With r2SCAN on HSE06 geometries, we obtain for a Ga–vacancy defect pair (GaZr–VO) in baddeleyite (ZrO2) (charge +2, spin 1/2, on the O site with 3 Zr at a mean 2.09 Å, about C1 symmetry, nucleus: Zr with 7 O at 2.03 to 2.68 Å, 2.68 Å from the atom with the most spin) (remark: the isotropic part is numerically unsure by about 3 MHz; the isotropic part lacks core polarization; in a test radical the isotropic part was over 25% off the all-electron value) an isotropic component of the ⁹¹Zr hyperfine tensor of 2.98 MHz.

With r2SCAN on HSE06 geometries, we obtain for a Ga–Si defect pair (GaHf–SiHf) in ordered Hf0.5Zr0.5O2 [Pc] (polar orthorhombic phase, Hf and Zr in alternate (001) planes, charge 0, spin 1/2, about C1 symmetry, nucleus: Zr with 7 O at 2.01 to 2.39 Å, 2.39 Å from the atom with the most spin) (remark: a lower, rearranged state exists; the isotropic part is numerically unsure by about 3 MHz; the isotropic part lacks core polarization; in a test radical the isotropic part was over 25% off the all-electron value) an isotropic component of the ⁹¹Zr hyperfine tensor of 3.23 MHz.